{"formula": "a-HfO2/a-In3GaZn2O8 stack", "case": "Ga atom (bonded to 4 O at 1.80 to 1.93 Å; 3.7 Å from the defect's centre; 0.9 Å into the amorphous HfO2 from the interface) at N on O's site with added H (charge +6; 1.2 Å into the amorphous In3GaZn2O8 from the interface) in a stack", "xc": "r²SCAN ΔSCF on HSE06 geometries", "remark": "atoms' shifts narrowly missed their lab check; one small model of the interface; includes a wider rearrangement of the stack; atoms move off their sites; includes this model's interface dipole", "E_B − ⟨E_B⟩ for Ga 2p (average taken inside the amorphous In3GaZn2O8 without the defect) [eV]": 1.07}
{"formula": "hydroxylated (0001) surface of α-Al2O3 with a bridging OH density of 15.3 nm⁻²", "case": "Br atom (in AlBr2; bonded to Al; accepting an H bond from O; one of 2 alike) of the adsorbed product of the step O-H* + AlBr3 → O-AlBr2* + HBr, 0.73 nm⁻² coverage", "xc": "r²SCAN ΔSCF on r²SCAN+rVV10 geometries", "remark": "its lab check passed, but had no case like this; the product may have lower forms", "binding energy E_b of the bromine 3d5/2 level with respect to the vacuum level of the surface without adsorbates (calibrated to one measured line) [eV]": 72.55}
{"formula": "m-hafnium(IV) oxide", "case": "pair made of Y on the Hf site and Nb on the Hf site, charge +1, spin 1/2, about C1 symmetry, nucleus: Nb with 7 O at 1.88 to 2.24 Å, part of the defect, 3.71 Å from the atom with the most spin", "xc": "HSE06", "remark": "not checked against measurements; the sign means little, as η is near 1", "⁹³Nb quadrupolar coupling constant (C_Q) [MHz]": -67.6, "EFG asymmetry parameter η": 0.99}
{"formula": "protolysis RuOF4 + (CH3)2NNH2 → RuO(CH3N(CH3)NH)F3 + HF (gas phase)", "xc": "ωB97X-D3(BJ)", "remark": "spin-contaminated", "Δ_rS(298 K, 1 bar) [J/(mol K)]": -7.6, "ΔZPE of reaction [kJ/mol]": -9.6}